Simulation summary

* Mg2SSe [P3m1], Bi substituting for S (site 1 of 2), 1 in 8: TPSS (remark: doubtful: the moment doesn't fit the electron count, so bands are partly filled on this k-mesh) net spin moment of the cell 0.778 μB, largest spin moment on one atom 0.285 μB
* trigonal GaAl2PAs2 [P3m1], neutral Vac_As center (next to 3 Al and 1 Ga), (0001) biaxial strain ε = +1.5% (indexed on the ordered crystal's axes), 24 atoms per cell: DFT-PBE (remark: doubtful: the moment doesn't fit the electron count, so bands are partly filled on this k-mesh) net spin moment of the cell 0.887 μB, largest spin moment on one atom 0.063 μB